Q: What does r2SCAN meta-GGA give for a free-standing 0.85 nm diameter [111] nanowire of Cu (space group Fm-3m) (31 atoms per repeat)?
A: The N(E_F) is 0.457 states/(eV atom).

Task: estimate the r²SCAN on PBEsol geometries result for randomly placed Al vacancies in Al3Sc (space group #221) (c = 5.8/100 per lattice site, or 8% relative to Al sites only).
Answer: N(E_F) 0.35 states/(eV atom)

Q: What does PBEsol + non-self-consistent spin-orbit coupling on rescaled r²SCAN geometries give for a free-standing 0.78 nm diameter [110] nanowire of Ag (space group Fm-3m) (8 atoms per repeat)?
A: The N(E_F) is 0.272 states/(eV atom).

Task: estimate the PBEsol on rescaled r²SCAN geometries result for a free-standing 0.74 nm thick (111) film of NiAl (space group #221) (9 atomic layers thick, Al-terminated top and bottom, top side covered with 7.1 ordered O adatoms per nm²).
Answer: Fermi-level DOS normalized per conductor atom 0.306 states/(eV atom)